Calculated properties

According to PBE+D3(BJ), trigonal SnPd2Te4Se2 (P3m1) (in the TiPd2Te4Se2 lattice) has a density of states within about 0.2 eV of the Fermi level of 0.447 states/eV per atom.
At the PBEsol level, tetragonal MoFeNi2 (P4/mmm) (remark: doubtful: the run may have ended in a false, metastable or unconverged electronic or spin state) shows a density of states within about 0.2 eV of the Fermi level of 2.314 states/eV per atom, a mean Fermi velocity of 1.665 10⁵ m/s and a largest spin moment on one atom of 0.000 μB.
According to revPBE, a 2D form of Hf3TaS3Se5 (biaxial in-plane strain ε = +0.5%) has a density of states within about 0.2 eV of the Fermi level of 0.285 states/eV per atom.
At the LDA level, La2ScFeO6 (P4/mmm) shows a density of states within about 0.2 eV of the Fermi level of 0.368 states/eV per atom, a spin polarisation near the Fermi level of -78.68 % and a largest spin moment on one atom of 1.849 μB.
At the PBEsol level, monoclinic Sc2Nb2AuCu (Cm) (-0.75% (001) biaxial strain) (remark: doubtful: the average over energy may be far from the value at the Fermi level itself, and can even change the other way) shows a density of states within about 0.2 eV of the Fermi level of 0.631 states/eV per atom.
According to PBE, monoclinic CuCdZn2O4 (Pm) has a density of states within about 0.2 eV of the Fermi level of 0.292 states/eV per atom, a spin polarisation near the Fermi level of -93.74 % and a largest spin moment on one atom of 0.581 μB.
At the PBE level, Ir2RhNiAl4 (P4mm) (+1.5% biaxial strain in the (001) plane) shows a density of states within about 0.2 eV of the Fermi level of 0.352 states/eV per atom, an energy relative to the unstrained cell of 2.686 meV/atom and a mean in-plane stress, positive in tension of 2.836 GPa.
At the r²SCAN level, trigonal Y2NbTe2S (P-3m1) (in the Y2SbTe2S lattice) shows a density of states within about 0.2 eV of the Fermi level of 0.878 states/eV per atom.
According to PBEsol, hexagonal SiGe (P63/mmc) has a density of states within about 0.2 eV of the Fermi level of 0.364 states/eV per atom, a shear modulus (Hill average) of 27.72 GPa, a Young's modulus (Hill average) of 74.75 GPa and an energy relative to the P3m1 structure of 242.8 meV/atom.
At the PBEsol level, monoclinic Ca2ZnGe3H2 (Pm) (+0.8% (100) biaxial strain) shows a density of states within about 0.2 eV of the Fermi level of 0.042 states/eV per atom, an energy relative to the unstrained cell of 1.059 meV/atom and a mean in-plane stress, positive in tension of 1.181 GPa.
At the SCAN level, orthorhombic CoNi2Cu3 (Pmmm) (-3% uniaxial strain parallel to [010]) shows a density of states within about 0.2 eV of the Fermi level of 0.650 states/eV per atom, a spin polarisation near the Fermi level of -55.32 % and a largest spin moment on one atom of 1.993 μB.
At the PBE level, hexagonal Ru4GeSi (P-6m2) shows a density of states within about 0.2 eV of the Fermi level of 1.271 states/eV per atom, a spin polarisation near the Fermi level of -35.72 % and a largest spin moment on one atom of 0.635 μB.
At the r²SCAN+rVV10 level, tetragonal Fe4SeTe3 (P4mm) (-4.5% uniaxial strain parallel to [100]) shows a density of states within about 0.2 eV of the Fermi level of 0.526 states/eV per atom, a spin polarisation near the Fermi level of 37.89 % and a largest spin moment on one atom of 2.578 μB.
At the LAK level, trigonal Ga2AlN2Sb (P3m1) shows a density of states within about 0.2 eV of the Fermi level of 0.174 states/eV per atom.
At the WC level, tetragonal Ni5Zn4Sn (P4/mmm) shows a density of states within about 0.2 eV of the Fermi level of 0.534 states/eV per atom.
According to PBE, SeMoO6 (P4/mmm) has a density of states within about 0.2 eV of the Fermi level of 0.520 states/eV per atom.